DFT results

α-cristobalite SiO2(101) surface with 2.4 OSi(CH3)3 and 2.4 OH groups per nm², surface C atom (bonded to 3 H, and to C of the adsorbate; 1.8 Å above the adsorbate-free surface's top heavy atom) beside reacted 3-hexyne (turned into C7H13 (with CH3 from the slab, on Si)), areal coverage of 0.61 per square nanometer | r2SCAN ΔSCF on r2SCAN+rVV10 geometries (remark: its lab check passed, but had no case like this; one of several forms of this termination; other products may be lower) | C 1s XPS peak position on a binding-energy scale zeroed at the adsorbate-free surface's vacuum level and calibrated with one measured line 289.58 eV